DFT results

| Compound | Space group | Case | Method | Surface formation energy [J/m^2] |
|---|---|---|---|---|
| (110) HfZr4C5 surface | #139 | 9.3 Å thick | GGA-PBEsol | 1.87 |